Simulation summary

wurtzite AlN, nearest-neighbor S_N–C_N pair, Cs geometry, charge q = +1 | RPBE at r²SCAN's lattice | mean distance from C to 3 Al neighbours (for the defect's C) 1.928 Å